First-principles data

r²SCAN+U run on Al₃CrO₆ [P2₁/m, no. 11] finished: density = 3.91 g/cm³, energy above competing phases = 25 meV/atom
DFT-r2SCAN run on O₄Rh₂Tl [P2₁/m, no. 11] finished: bulk modulus = 84 GPa
the study of doping limits (r²SCAN+rVV10, against HSE06's band edges) run on Hg4CdS5 [P3m1] finished: n-type doping limit below the conduction-band bottom = -0.77 eV, p-type doping limit above the valence-band top = 0.09 eV
DFT-r2SCAN run on Zr3Ir2Au4 [C2/m] finished: formation energy = -0.70 eV per atom
DFT-r2SCAN run on Sc2InGa2 [P4/mbm], (211) surface finished: work function = 4.21 eV
r²SCAN+rVV10 run on Hg9Cd11Te4S16 [P-4] finished: shear modulus = 15 GPa, Young's modulus = 40 GPa
DFT-r2SCAN run on B₂TaW(111) surface [Pmmn, no. 59] (remark: on (111), next to Ta, at a higher saddle than the lowest, with the bond at 1.21 Å) finished: transition-state energy for splitting N2 in r2SCAN = 0.03 eV
r²SCANh run on Ag₁₆Hg₆NaO₃₂RuSi₈ [C2, no. 5] finished: calculated band gap = 1.09 eV
DFT-r2SCAN run on Ga₅Mn₃Ni₈ [Pm3̄m, no. 221] finished: formation energy = -0.37 eV per atom
r²SCAN+U run on B₂CuO₄(100) surface [I4̄, no. 82] finished: ionization potential = 7.91 eV
DFT-r2SCAN run on HfAsN [Cmcm] finished: net magnetic moment = 0.00 μB per atom
r²SCAN+rVV10 run on AlSbTe₂Zn₂ [Cc, no. 9] finished: density = 5.19 g/cm³, energy above competing phases = 17 meV/atom, cohesive energy = 2.90 eV/atom